DFT results

[GAM] Ag4Sn intermetallic (No. 12), +2.4% isotropic strain within the (100) plane: density of states within about 0.2 eV of the Fermi level = 0.285 states/eV per atom
[PBEsol] lithium tetraselenophosphate (No. 31), -2.4% isotropic strain within the (010) plane (remark: doubtful): mean electron mass = 0.61 electron masses